Computed values

SnGeBi2Te5 (P1) (P1 order with 56% unlike pairs) was studied in SCAN (remark: doubtful: it includes the strain energy of another functional's geometry), where its E$_{f}$ equals -0.1 eV atom⁻¹.
Within DFT (LDA), Nb3VS8 (Pmm2) is found to have a density of states N(E) averaged over approximately E$_{F}$ ± 0.4 eV of 0.694 states/eV per atom, a near-E$_{F}$ spin polarization of -2.18 % and a largest on-site spin moment of 0.346 Bohr magnetons.